Computed values

zinc-blende Si0.5Ge0.5 in F-43m, Pt_Si defect, ordered-alloy cell, N↑ − N↓ equivalent to 2 μB with defect charge 0 and 1 μB with defect charge -1
functional: HSE06
remark: the same atoms are lower as another defect; the spin is unsure
acceptor ionization energy (0/−1): 0.66 eV
transition level ε(0/−1) measured down from the CBM: 0.43 eV

Sn substituting for Bi in free-standing monolayer BiOCl
functional: rev-vdW-DF2
remark: one charge is never the lowest in HSE06 (negative U); such values missed their lab check
transition level ε(+1/0) measured from the VBM: 1.61 eV
donor ionization energy (+1/0): 1.14 eV
vacuum-referenced (+1/0) charge transition level: -6.05 eV
acceptor ionization energy (0/−1): 1.22 eV
transition level ε(0/−1) measured down from the CBM: 1.53 eV
vacuum-referenced (0/-1) charge transition level: -6.44 eV

ferroelectric orthorhombic HfO2, v_O defect, at the O site with 4 Hf neighbors (average distance 2.18 Å), spin moment 0 μB in the 0 charge state and 1 μB in the -1 charge state
functional: DD-r2SCAN
acceptor ionization energy (0/−1): 5.76 eV
transition level ε(0/−1) measured down from the CBM: 1.11 eV

Al7BN8 in Cm, In_Al defect, ordered-alloy cell, site 4b, N coordination number 4, mean interatomic distance to these N atoms 1.90 Å
functional: DD-RSH-CAM
remark: a charge may not be stable
transition level ε(+4/+3) measured from the VBM: 0.12 eV
transition level ε(+4/+3) measured down from the CBM: 5.80 eV

h-BN, Ni_i defect
functional: HSE06
remark: a lower state may be missing; less sure for a partly filled d or f shell; the host's gap may be too narrow; this method missed its lab check
transition level ε(+2/+1) measured from the VBM: 0.75 eV
transition level ε(+2/+1) measured down from the CBM: 4.77 eV
transition level ε(+1/0) measured from the VBM: 2.99 eV
donor ionization energy (+1/0): 2.52 eV

beta-Ga2O3, Li_Ga–N_O, most stable configuration of each charge state
functional: DD-r2SCAN
remark: its two charges lie on unlike sites or axes; not checked against measurements
transition level ε(+2/+1) measured from the VBM: 2.48 eV
linear pressure coefficient of ε(+2/+1) − E_VBM: 9 meV/GPa
pressure dependence of the (+2/+1) level depth below E_C, d(E_C − E_T)/dP: 35 meV/GPa

α-Ge, v_Ge defect, most stable configuration of each charge state
functional: DD-r2SCAN
remark: the spin is unsure
acceptor ionization energy (0/−1): 0.11 eV
linear pressure coefficient of ε(0/-1) − E_VBM: 26 meV/GPa
pressure dependence of the (0/-1) level depth below E_C, d(E_C − E_T)/dP: 22 meV/GPa

diamond (C), Pt_i defect
functional: DD-RSH-CAM
remark: a lower state may be missing; spin-orbit coupling matters here, and is left out; less sure for a partly filled d or f shell; not converged with the cell's size; this method missed its lab check
transition level ε(−1/−2) measured from the VBM: 5.19 eV
transition level ε(−1/−2) measured down from the CBM: 0.37 eV

alpha-Al2O3, B_i defect
functional: r2SCAN with HSE06 band edges
remark: a lower state may be missing; the host's gap may be too narrow
transition level ε(−2/−3) measured from the VBM: 6.59 eV
transition level ε(−2/−3) measured down from the CBM: 1.52 eV

Si on Se's site in free-standing monolayer 2H-WSe2
functional: HSE06
remark: such values missed their lab check
acceptor ionization energy (0/−1): 1.04 eV
transition level ε(0/−1) measured down from the CBM: 1.03 eV
vacuum-referenced (0/-1) charge transition level: -4.43 eV
transition level ε(−1/−2) measured from the VBM: 2.43 eV
transition level ε(−1/−2) measured down from the CBM: -0.35 eV
vacuum-referenced (-1/-2) charge transition level: -3.05 eV

zircon-type ZrSiO4, Gd_Si defect
functional: DD-RSH-CAM
remark: a charge may not be stable; this method missed its lab check; 4f levels left out
transition level ε(+1/0) measured from the VBM: 2.71 eV
donor ionization energy (+1/0): 5.27 eV
acceptor ionization energy (0/−1): 2.72 eV
transition level ε(0/−1) measured down from the CBM: 5.26 eV

ZrO2 in Pca21, Ru_Zr defect
functional: HSE06
remark: less sure for a partly filled d or f shell; a charge may not be stable; the carriers may be the host's own; the host's gap may be too narrow
transition level ε(+3/+2) measured from the VBM: 0.15 eV
transition level ε(+3/+2) measured down from the CBM: 5.38 eV